DFT results

Calculations on polar orthorhombic (Pca21) ZrO2 with Cd on 3.12% of the cation sites and compensating vacancies on 1.56% of the O sites (stress-free, one quasi-random Zr31CdO63 cell, single domain, axis 1 the long one and 3 along the polarization as counted from fluorite) with DFT-PBEsol (remark: not checked against measurements) yield a piezo coefficient d33 of -2.1 pm/V, a piezo coefficient d31 of -1.7 pm/V, a piezo coefficient d32 of -3.5 pm/V, a piezo coefficient d15 of -2.5 pm/V, a piezo coefficient d24 of 9.6 pm/V and a d33,f piezo coefficient of a clamped thin film (c-axis direction) of -3.81 pm/V.